Computed values

formula & symmetry & theory & modulus of rigidity (G) [GPa] & E [GPa] & experiment \\
\hline
SrRu2O8 & R-3, rhombohedral & r²SCAN & 14 & 34 & - \\
Cu6Al5 & Cm, monoclinic & r²SCAN & 63 & 164 & - \\
La2Pt4AlSi3 & P-4m2, tetragonal & r²SCAN & 49 & 131 & - \\
Ta2Te & P4/nmm, tetragonal & r2SCAN+D4 & 26 & 68 & - \\
ZrCuSn2 & P4/nmm, tetragonal & r²SCAN & 47 & 122 & - \\
NdRhIn2 & Cmcm, orthorhombic & r2SCAN+rVV10 & 31 & 84 & - \\
zincblende magnesium selenide & F-43m, cubic & r2SCAN+rVV10 & 17 & 46 & - \\
Mg3RhSn & Cmcm, orthorhombic & r²SCAN & 35 & 90 & - \\
MnCo5Al4 & P4/mmm, tetragonal & r²SCAN & 123 & 301 & - \\
Pd3Bi2P & Cmc2_1, orthorhombic & r²SCAN & 28 & 77 & - \\
Ni16GeSi15O48 & P1, triclinic & r2SCAN+U & 60 & 155 & - \\
AlN & Fm-3m & r²SCAN & 240 & 558 & AlN (P63mc): shear modulus = 131 GPa (ceramic, average over several tests, plate impact tests), Young's modulus = 350 GPa (typical value) \\
MnPd2 & Cmmm, orthorhombic & r²SCAN & 60 & 160 & - \\
orthorhombic bismuth(III) selenide & - & r2SCAN+rVV10 & 14 & 37 & Bi2Se3 (R-3m): Young's modulus = 70 GPa (360 nm film on c-plane sapphire, nanoindentation) \\
scheelite-type BaMoO4 & I41/a & r²SCAN & 26 & 68 & - \\
Ag2BeSnSe4 & I-4 & r²SCAN & 17 & 48 & - \\
CaSc2O4 (calcium scandate) & Pnma, orthorhombic & r2SCAN+rVV10 & 94 & 236 & - \\
Cu3CrSe4 & P-43m & r²SCAN & 18 & 47 & - \\
K2Hg2NiBr8 & C2/m, monoclinic & r2SCAN+rVV10 & 8 & 21 & - \\
GdHfN2 & R-3m, rhombohedral & r²SCAN & 153 & 372 & - \\
Ag3Au2Sn & R32, rhombohedral & r²SCAN & 19 & 55 & - \\
HfAgGa2 & P4/mmm, tetragonal & r²SCAN & 56 & 146 & - \\
U2Ir & C2/m, monoclinic & r²SCAN & 45 & 122 & - \\
Fe4Al3 & P1, triclinic & r²SCAN & 62 & 160 & - \\